Simulation summary

AlW5 (Cmmm); r²SCAN; bare intraband plasma frequency ħω_p: 4.02 eV; minimum unscreened plasma energy over polarizations: 3.23 eV; solar absorptance αs (opaque): 41 %; daylight transmittance of a 10 nm film: 13 %; hyperbolic bandwidth: 0.00 eV; mean imaginary part of the interband dielectric function from 800 to 2500 nm: 41
Nb3Ti4 (I4/mmm); r²SCAN; enthalpy of formation: 0.05 eV/atom
InCa3O (Pm-3m); r²SCAN; net magnetic moment μ: 0.06 μ_B/atom
kesterite-type copper magnesium tin selenide; r²SCAN with spin–orbit coupling; ΔSO: 0.12 eV; VB spin splitting: 0.00 meV; magnitude of the conduction-band spin splitting: 0.00 meV; conduction band spin splitting parameter αc: 0.09 eV Å
BaAu2Zn (R-3m); r²SCAN; modulus of rigidity: 22.4 GPa; E-modulus: 59.4 GPa; lateral contraction ratio ν: 0.33; D_calc: 9.75 g/cc; bulk modulus (K): 56.2 GPa; universal elastic anisotropy (AU): 0.24
AuPtF6 (P-1); r²SCAN; mean Au spin moment together with the spin it induces in its surroundings: 1 μB
Heusler Ni2MgSb; r²SCAN; density of states at the Fermi level: 0.39 per eV per atom
Rb3CsP2O7 (C2/m); r²SCAN with spin–orbit coupling; VB spin splitting: 0.00 meV; α (VB spin splitting): 0.00 eV Å; magnitude of the conduction-band spin splitting: 0.00 meV; conduction band spin splitting parameter αc: 0.00 eV Å